compound, symmetry, case, method, electron work function [eV]
hafnium cobalt germanide Hf₂CoGe₂, "P4/mbm, no. 127", "(100) surface, 9.3 Å thick layer", r2SCAN+rVV10, 3.93
intermetallic NbV₅, "P-3m1, no. 164", "(10-10) surface, 3.7 Å thick layer", GGA-PBEsol, 4.27
Zr₃GeO, "Cmcm, no. 63", "(110) surface, 10.1 Å thick layer", r2SCAN+D3(BJ), 3.62
zirconium titanium telluride Zr₃TiTe₈, -, "tellurium-site arsenic (As_Te) (next to 1 Ti and 2 Zr) in a sheet, substitution level 1/24", GGA-PBEsol, 4.91
MgZrCo, Cmcm, "(110) surface, 12.4 Å film", r2SCAN+rVV10, 2.87
intermetallic Mg₅In₂Sn₂, -, "film, in (001) orientation,, around 12 Å in thickness, indices relative to the ordered structure's axes", HSE, 3.64
YB2C, Pbam, "(010) surface, 13.6 Å film", MS-PBEl, 3.02
intermetallic ZnAl, "P4/mmm, no. 123", "(110) surface, 11.9 Å thick layer", SOGGA, 4.46